NiZrO3 (R-3)
functional: hybrid DFT (HSE06)
volume per atom: 11.4 Å^3/atom

MgCdB4 (Cm)
functional: DFT (r2SCAN)
ρ_calc: 4.829 g/cm3
avg. NN distance r_NN: 2.032 Å
lattice parameter a: 10.77 Å
b lattice parameter: 7.381 Å
length of lattice vector c: 8.224 Å
interaxial angle β in the conventional cell: 130.8 deg

BaAl2HfO6 (R-3)
functional: hybrid DFT (HSE06)
volume per atom: 14.2 Å^3/atom

LaCuF6 (R-3m)
functional: mBJ
largest local magnetic moment (spin contribution): 1.292 Bohr magnetons